{"formula": "YbFe2P2", "sg": "#139", "xc": "r2SCAN meta-GGA", "ρ × λ (worst axis) [×10⁻¹⁶ Ω m²]": 16.6}
{"formula": "AgAu2Zn8", "sg": "Immm", "xc": "r2SCAN meta-GGA", "interband contribution to ε2 at 0.5 eV": 83, "interband contribution to ε2 at 0.75 eV": 47, "interband contribution to ε2 at 1 eV": 40, "interband contribution to ε2 at 1.25 eV": 50, "interband contribution to ε2 at 1.5 eV": 38, "interband contribution to ε2 at 2 eV": 18}
{"formula": "Cu2CrSe4", "sg": "#111", "xc": "r2SCAN+rVV10", "ΔHf [eV/atom]": -0.3}
{"formula": "Bi12TiO20", "sg": "#197", "xc": "r2SCAN meta-GGA", "electron DOS effective mass [m0]": 1.5, "effective density of states in the conduction band at room temperature [per cm³]": 4.8e+19, "energy of the next conduction band above the lowest one [eV]": 0.00, "hole eff. mass [m0]": 1.4, "valence-band density-of-states effective mass [m0]": 2.8, "valence band effective density of states Nv at room temperature [per cm³]": 1.2e+20}
{"formula": "AcAmN2", "sg": "R-3m", "xc": "r2SCAN meta-GGA", "unscreened plasma frequency [eV]": 2.47, "√⟨v_F²⟩ [×10⁵ m/s]": 2.82, "ρ0λ product [×10⁻¹⁶ Ω m²]": 23.4, "lowest Drude plasma frequency [eV]": 1.54, "maximum plasma energy ħω_p [eV]": 2.82, "best-axis ρλ [×10⁻¹⁶ Ω m²]": 17.7}
{"formula": "Mg14CrCu", "sg": "#38", "xc": "r2SCAN meta-GGA", "electric field gradient (EFG) Vzz at copper nuclei [×10²¹ V/m²]": -1.49, "quadrupole asymmetry parameter for copper": 0.08, "magnitude of e²qQ/h at the Cu site [MHz]": 7.91, "maximum copper nuclear quadrupole resonance (NQR) frequency [MHz]": 3.96}
{"formula": "Ga2Al", "sg": "#123", "xc": "r2SCAN meta-GGA", "unscreened plasma frequency [eV]": 10.40, "√⟨v_F²⟩ [×10⁵ m/s]": 13.5, "ρ0λ product [×10⁻¹⁶ Ω m²]": 6.56, "lowest Drude plasma frequency [eV]": 9.82, "maximum plasma energy ħω_p [eV]": 10.68, "best-axis ρλ [×10⁻¹⁶ Ω m²]": 6.31}
{"formula": "Hf2Co3Ni4", "sg": "#69", "xc": "r2SCAN meta-GGA", "calculated VBM–CBM gap [eV]": 0.0}
{"formula": "MgNiGa4O8", "sg": "#160", "xc": "r2SCAN+U", "electron DOS effective mass [m0]": 0.28, "effective density of states in the conduction band at room temperature [per cm³]": 3.7e+18, "energy distance to the next-lowest conduction band with the same spin orientation [eV]": 2.25, "hole eff. mass [m0]": 8.8, "valence-band density-of-states effective mass [m0]": 21, "valence band effective density of states Nv at room temperature [per cm³]": 2.4e+21}
{"formula": "C16H24Br2O8", "sg": "#2", "xc": "r2SCAN + SOC", "valence-band spin splitting [meV]": 0.00, "valence-band spin-splitting strength αv [eV Å]": 0.00, "conduction band spin-splitting energy [meV]": 0.00, "linear spin-splitting coefficient of the conduction band [eV Å]": 0.00}
{"formula": "La6CoRuSn2", "sg": "#139", "xc": "r2SCAN meta-GGA", "absorptive part ε2 of the interband dielectric function averaged from 800 to 2500 nm": 26}
{"formula": "Ag4I2BrCl", "sg": "#121", "xc": "r2SCAN+rVV10 shifted to the HSE06 gap", "long-wavelength refractive index": 2.18, "electronic part of the relative permittivity (εel)": 4.77, "refractive index at 589 nm": 2.30, "birefringence in the long-wavelength limit": 0.166, "Δn(589 nm)": 0.173, "energy at which direct absorption first reaches 1 per micrometre [eV]": 2.55}
{"formula": "LaPtSb", "sg": "#186", "xc": "r2SCAN+rVV10", "elastic stiffness constant C11 [GPa]": 178, "elastic stiffness constant C12 [GPa]": 117, "elastic stiffness constant C13 [GPa]": 60.7, "elastic stiffness constant C33 [GPa]": 104, "elastic stiffness constant C44 [GPa]": 42.7}
{"formula": "SrMnPtO6", "sg": "#149", "xc": "r2SCAN meta-GGA", "bulk modulus B [GPa]": 106}
{"formula": "Gd2RuAl3", "sg": "#194", "xc": "r2SCAN meta-GGA", "gadolinium 5d density of states at the Fermi energy per eV per gadolinium atom": 0.75, "gadolinium 4f density of states at the Fermi energy per eV per gadolinium atom": 0.036, "ruthenium 4d density of states at the Fermi energy per eV per ruthenium atom": 0.45, "aluminum 3p density of states at the Fermi energy per eV per aluminum atom": 0.28}
{"formula": "ZnN4H8Te", "sg": "#4", "xc": "r2SCAN+rVV10 shifted to the HSE06 gap", "refractive index for 589 nm light polarised parallel to the b-axis": 1.98, "n(589 nm, E ⊥ ab)": 2.02, "n (E ∥ a, λ = 589 nm)": 2.12}